Y2AlS (yttrium aluminum sulfide) (No. 63); r2SCAN meta-GGA; incompressibility 73 GPa
YHf3N4 (yttrium hafnium nitride) (No. 221); r2SCAN meta-GGA; incompressibility 252 GPa
Ca2Ir3Al9 (Cmcm); r2SCAN meta-GGA; incompressibility 120 GPa
TeBrCl (No. 14); r2SCAN+rVV10; incompressibility 12 GPa
Cu2CdSiTeS3 (Cm); r2SCAN meta-GGA; incompressibility 71 GPa
L12 Pd3Sc; r2SCAN meta-GGA; incompressibility 159 GPa
intermetallic CaLa2Bi2 (No. 127); DFT (PBEsol); incompressibility 50 GPa
SnS2 (tin sulfide) (No. 227); r2SCAN meta-GGA; incompressibility 45 GPa [expt.: SnS2 (berndtite, P-3m1): bulk modulus = 29 GPa (single crystal, linear P-V fit to 5 GPa, static compression)]